Simulation summary

Hg3S2Se [Cm], neutral Se vacancy, 36-atom cell
functional: LDA
computed widest band gap in the vicinity of the Fermi level: 0.299 eV
computed E_gap (HOMO-LUMO): 0.299 eV

ZrNbNO3 [P21], Hf substituting for Zr, 1 in 4
functional: r2SCAN
computed widest band gap in the vicinity of the Fermi level: 2.856 eV
computed E_gap (HOMO-LUMO): 2.856 eV

NaBeP [P-6m2, hexagonal], substitutional Al impurity at the Be site (Al_Be), dopant: Al, 25%
functional: HSE06
computed widest band gap in the vicinity of the Fermi level: 0.891 eV
computed E_gap (HOMO-LUMO): 0.000 eV

V₂Si₂O₇ [Fd-3m, cubic]
functional: HSE06
computed widest band gap in the vicinity of the Fermi level: 3.663 eV
computed E_gap (HOMO-LUMO): 3.663 eV
maximum spin magnetic moment on a single atom: 1.687 Bohr magnetons